B2 uranium monobismuthide by DFT (PBEsol) (remark: without LO-TO splitting) => highest Γ-point phonon frequency 106 cm^-1
BaAgAsO4 (P-42c), on the lattice of BaAgPO4 by r2SCAN meta-GGA => theoretical min. direct gap 2.416 eV
La2CuP2O (C2/m), -0.5% biaxial strain in the (001) plane by r2SCAN meta-GGA => E_strained − E_unstrained 0.752 meV/atom, mean in-plane stress (negative in compression) -1.077 GPa
Ta₅Rh (Cmmm), [100] axis strained uniaxially by +3% by HSE06 hybrid DFT => V/N 17.3 Å³ per atom